Compound  Space group  Functional  Remark  Result
Ge2Sn  Imm2, orthorhombic  SCAN  doubtful  DOS within ~0.2 eV of E_F 0.034 states/eV per atom
MnFe4  I4/mmm  LAK  -  DOS within ~0.2 eV of E_F 0.626 states/eV per atom; spin polarisation of the electronic states near the Fermi level -54.79 %; maximum local spin moment 3.150 μ_B